YGa(BO₃)₂ [R-3, no. 148] was studied in r2SCAN, where its electronic part of the relative permittivity at the r²SCAN level equals 3.33. Within r2SCAN, NbVO₅ [Cm, no. 8] is found to have an electronic part of the relative permittivity at the r²SCAN level of 5.14. Within r2SCAN, ZnBe₂O₃ [I-4m2, no. 119] is found to have an electronic part of the relative permittivity at the r²SCAN level of 3.37. CuAlTeSe [I212121] was studied in r2SCAN, where its electronic part of the relative permittivity at the r²SCAN level equals 7.78. Within r2SCAN, NaCuInAlTe₄ [I-4, no. 82] is found to have an electronic part of the relative permittivity at the r²SCAN level of 8.01. Within r2SCAN, Mg3CdTe4 [P-4m2] is found to have an electronic part of the relative permittivity at the r²SCAN level of 5.47. Within r2SCAN, NdLuSc₂O₆ [Ibca, no. 73] is found to have an electronic part of the relative permittivity at the r²SCAN level of 4.14. ZnAlBS₄ [I-4, no. 82] was studied in r2SCAN, where its electronic part of the relative permittivity at the r²SCAN level equals 5.15.